Calculations on the reaction AlHMe2 → AlMe2* + H* (dissociative adsorption) on clean Al(111) (1.10 nm² surface cell) with RPBE//r²SCAN+rVV10 (remark: not checked against measurements) yield an adsorption energy before reaction, E(adsorbed) − E(separated) of -0.50 eV and a product energy referenced to the separated reactants of 0.09 eV.

Calculations on a free-standing (-111) slab of monoclinic (P21/c) Hf0.5Zr0.5O2 with 6 cation layers (Hf and Zr in alternate planes, 2×1 cell, bare, doped with 2 Y for Hf and 1 O vacancy per 88 Å² cell, dopants in the outermost cation layer) with r²SCAN+rVV10 (remark: not checked against measurements; the k-mesh can miss a band edge) yield an ionisation energy I for the face near the dopant sites of 6.30 eV, an ionization potential on the side away from the dopants of 6.84 eV, a dopant-side electron affinity of 2.35 eV, an electron affinity (E_vac − EC), far face of 2.89 eV and a calculated E_gap (counting any surface states) of 3.95 eV.